* rutile SnO2 [#136], initial symmetry Pnnm: PBEsol (remark: doubtful: it includes the strain energy of another functional's geometry) E − E_rutile -0.09 meV per atom
* β-MgH2 [#205]: PBE E − E_rutile 31.03 meV per atom
* cubic ZnF2 [#225]: rSCAN (remark: doubtful: it includes the strain energy of another functional's geometry) E − E_rutile 128.0 meV per atom
* rutile GeO2, initial symmetry Pnnm: PBE+D3(BJ) E − E_rutile 0.000 meV per atom